The etch step (*N)SiF3 + SF4(g) → *N(SF3) + SiF4(g) (SF4 breaking the last Si-N back bond; once the site has reacted with 2 HF; the site also has a dative bond) on β-Si3N4(0001) with 6.0 NH2 and 6.0 NH per nm² (1.50 nm² cell) was studied in HSE06-D3(BJ)//r2SCAN+rVV10 (remark: not checked against measurements; other bonds change too; the reference surface relaxed to a lower form), where its energy of reaction for infinitely separated reactants and products equals 0.63 eV and its reaction energy ΔEr (free reactants to adsorbed products, desorption excluded) equals 0.32 eV.
Within RPBE//r2SCAN+rVV10, the reaction O-ZnMe* + H2O → O-Zn(OH)* + CH4 (co-reactant's ligand exchange; following O-H* + ZnMe2 → O-ZnMe* + CH4; the grafted Zn is bonded to one O and one OH of the surface) on hydroxylated rutile SnO2(110) with terminal OH at 4.7 nm⁻² and bridging OH at 4.7 nm⁻² (1.29 nm² cell) (remark: not checked against measurements; other bonds change too; sensitive to the slab's thickness) is found to have an E_rxn (separated products vs. separated reactants) of -0.49 eV, an E(adsorbed products) − E(separated reactants), before desorption of -0.43 eV and an energy of desorption of the gaseous product of -0.06 eV.
Within RPBE//rev-vdW-DF2, CH3CO* dissociating to CH3C* + O* on Al/Cu-terminated η2-CuAl(001) (b < c < a) (remark: not checked against measurements) is found to have a reaction energy E_rxn, non-interacting separate adsorbates of -0.27 eV.
the reaction Si2H6* → SiH3SiH2* + H* on Ni/Si-terminated NiSi(111) precovered with 1.7 CH2CHCH2 per nm² (1.16 nm² cell) was studied in RPBE//rev-vdW-DF2 (remark: not checked against measurements; an adsorbed state may be short-lived; it may split as it lands), where its reaction energy E_rxn, non-interacting separate adsorbates equals -1.16 eV.
The reaction CH3* + H* → CH4(g) (recombinative desorption) at facing atoms of two dimer rows (Si-CH3 and Ge-H) on otherwise H-covered Si(001)-2×1 (2.36 nm² cell) was studied in r2SCAN+rVV10 (remark: not checked against measurements), where its reaction energy to the separated products equals 1.84 eV, its reaction energy with the products still adsorbed equals 1.70 eV and its volatile by-product desorption energy equals 0.14 eV.
The reaction Si2H6(g) → SiH3* + SiH3* (dissociative adsorption; SiH3 goes to the Ga atom and SiH3 to the P atom) at the two atoms of one dimer (bare Ga and bare P) on clean GaP(001) (2×4) surface reconstructed with mixed dimers (2.36 nm² cell) was studied in rev-vdW-DF2//r2SCAN+rVV10 (remark: not checked against measurements; the path's product lies well above the lowest), where its ΔE_rxn (separated reactants → product) equals 0.06 eV.
Within optB88-vdW//rev-vdW-DF2, the reaction MoO2Br2* → MoO2Br* + Br* on Si-terminated tetragonal MoSi2(112) precovered with 12.1 O per nm² (1.24 nm² cell) (remark: this method puts whole depositions too far uphill; the surface itself rearranges; the layer rearranges into a higher form than its reference, and a lower one may exist; it may split as it lands; the layer has a lower arrangement that the search missed; may include a further rebuilding of the surface) is found to have a reaction energy E_rxn, non-interacting separate adsorbates of -0.27 eV.
Within PBE0-D3(BJ) on r2SCAN+rVV10 geometries, the reaction Zr-O + HBr → Zr-Br + H-O of one molecule with one Zr-O bond in ZrO2 in non-crystalline form (mean over 3 typical bonds) (remark: the same calculation in r2SCAN+rVV10 missed its lab check on reaction energies; a learned potential made the glass; the search is unsure in glasses with a metal; many such bonds gave no path; at some sites the attacked bond doesn't fully break; at some sites it includes a lasting rearrangement of the glass) is found to have a net reaction energy E_rxn (reference: molecule in vacuum and empty glass matrix, negative values favorable) of 1.53 eV.
Within HSE06-D3(BJ)//r2SCAN+rVV10, the reaction O-SnCl3* + H2O → O-SnCl2(OH)* + HCl (co-reactant's ligand exchange; following O-H* + SnCl4 → O-SnCl3* + HCl; the grafted Sn is bonded to one O and one OH of the surface) on a-InGaZnO4 (6.9 OH/nm²) (1.16 nm² cell) (remark: not checked against measurements; one patch of a glass that a learned potential made) is found to have an energy of reaction ΔEr (reactants and products both separated) of 0.38 eV.
the reaction Si3H8* → SiH3SiH2SiH2* + H* on Si-terminated TaSi2(10-12) precovered with 6.5 I per nm² (1.53 nm² cell) was studied in rev-vdW-DF2 (remark: not checked against measurements; the surface itself rearranges; an adsorbed state may be short-lived; it may split as it lands; the search may have missed a lower arrangement of the layer), where its reaction energy E_rxn, non-interacting separate adsorbates equals 0.87 eV.
the Langmuir–Hinshelwood step SiH4* + Cl* → SiH3* + HCl* on the (211) surface of Rh precovered with 5.6 Cl per nm² (1.07 nm² cell) was studied in optB88-vdW//rev-vdW-DF2 (remark: not checked against measurements; an adsorbed state may be short-lived; only a state on top of the layer, and a chemisorbed one may have been missed; it may split as it lands), where its reaction energy E_rxn, non-interacting separate adsorbates equals -1.40 eV.
the elementary reaction Ta(NH)I3* + H* → Ta(NH)I2* + HI* on ε-TaN(10-11) with N termination was studied in RPBE//rev-vdW-DF2 (remark: this method puts whole depositions too far uphill; a pose with a barely broken bond is lower), where its reaction energy E_rxn, non-interacting separate adsorbates equals 0.74 eV.
Within optB88-vdW//rev-vdW-DF2, the reaction SiHCl3* → SiCl3* + H* on Si-terminated Mo3Si(110) precovered with 14.8 F per nm² (1.35 nm² cell) (remark: not checked against measurements; the surface itself rearranges; the layer rearranges into a lower form than its reference; the layer rearranges into a higher form than its reference, and a lower one may exist; the layer has a lower arrangement that the search missed; may include a further rebuilding of the surface) is found to have a reaction energy E_rxn, non-interacting separate adsorbates of 0.06 eV.
Within RPBE//rev-vdW-DF2, the dissociation of adsorbed H2O into adsorbed OH and H on CH2CHCH2-precovered Ru(0001) (2.9 CH2CHCH2 per nm²) (1.02 nm² cell) (remark: not checked against measurements) is found to have a reaction energy E_rxn, non-interacting separate adsorbates of -0.31 eV.
the reaction Rh(PF3)* → Rh* + PF3* on Si-terminated MnP-type RhSi(011) (axes b < a < c) precovered with 15.2 Si per nm² (1.58 nm² cell) was studied in r2SCAN+rVV10//rev-vdW-DF2 (remark: this method puts whole depositions too far uphill), where its reaction energy E_rxn, non-interacting separate adsorbates equals 1.70 eV.
the reaction CH3N(CH3)CH2CH2NCH2* → CH3N(CH3)CH2CH2NCH* + H* on Al-terminated Ni2Al3(10-11) was studied in rev-vdW-DF2 (remark: not checked against measurements), where its reaction energy E_rxn, non-interacting separate adsorbates equals -0.22 eV.
Within optB88-vdW//rev-vdW-DF2, the reaction Hf(NH2)Cp2* → HfCp2(NH)* + H* on Hf/N-terminated HfN(100) (remark: this method puts whole depositions too far uphill; an adsorbate's ring lies on the surface, and has nearly left its metal) is found to have a reaction energy E_rxn, non-interacting separate adsorbates of -0.58 eV.
Within HSE06-D3(BJ)//r2SCAN+rVV10, the etch step (*Si)2SiBr2 → the surface without it + SiBr2(g) (SiBr2 leaving; once the site has reacted with 1 HBr) on Si(100)-(2×1):H with one H per dimer atom (1.18 nm² cell) (remark: r2SCAN+rVV10 missed its lab check on desorption) is found to have a reaction energy to separated products of 3.76 eV.
Within r2SCAN+rVV10//rev-vdW-DF2, HN(CH3)2(a) → N(CH3)2(a) + H(a) on Ti5Si3(0001)-Si/Ti (remark: not checked against measurements; run without spin, with rev-vdW-DF2's change with spin added; the program warned about an electronic state) is found to have a reaction energy E_rxn, non-interacting separate adsorbates of -1.74 eV.
Within r2SCAN on r2SCAN+rVV10 geometries, the reaction Al-O + NH3 → Al-NH2 + H-O of one molecule with one Al-O bond in LaAlO3 in non-crystalline form (mean over 3 typical bonds) (remark: the same calculation in r2SCAN+rVV10 missed its lab check on reaction energies; a learned potential made the glass; the search is unsure in glasses with a metal; at some sites the attacked bond doesn't fully break; at some sites the search may have missed a lower form; at some sites it includes a lasting rearrangement of the glass) is found to have a net reaction energy E_rxn (reference: molecule in vacuum and empty glass matrix, negative values favorable) of 1.77 eV.
The reaction La-O + HCl → La-Cl + H-O of one molecule with one La-O bond in amorphous La2O3 (at one 2.41 Å bond picked as typical, with the attacked La bonded to 6 O, and the leaving O to 4 La at angles of 95°, 98° and 110° to the bond) was studied in PBE0-D3(BJ) on r2SCAN+rVV10 geometries (remark: the same calculation in r2SCAN+rVV10 missed its lab check on reaction energies; a learned potential made the glass; other bonds change too; the search is unsure in glasses with a metal; the molecule falls apart with no barrier; the attacked bond doesn't fully break), where its net reaction energy E_rxn (reference: molecule in vacuum and empty glass matrix, negative values favorable) equals -1.73 eV.
Within r2SCAN+rVV10//rev-vdW-DF2, SiHOCH(CH3)2* → CH3CH(CH3)O* + SiH* on the Si/Ti-terminated C54-TiSi2(131) surface, indexed with a < b < c (remark: not checked against measurements) is found to have a reaction energy E_rxn, non-interacting separate adsorbates of -0.30 eV.
the surface reaction Al(CH3CH(CH2)CH3)(CH2CHCH2)(ads) → Al(CH3CH(CH2)CH3)(ads) + CH2CHCH2(ads) on the Al termination of NiAl(100) was studied in rev-vdW-DF2 (remark: this method puts whole depositions too far uphill), where its reaction energy E_rxn, non-interacting separate adsorbates equals -0.78 eV.
The etch step *WBr4 + *Br → WBr5(g) (the W is an adatom, and takes Br from the terrace) on W(110) with 3.5×10¹⁴ Br/cm² on its terrace (1.13 nm² cell) was studied in r2SCAN+rVV10 (remark: not checked against measurements; other bonds change too), where its surface reaction energy before product desorption equals 0.79 eV.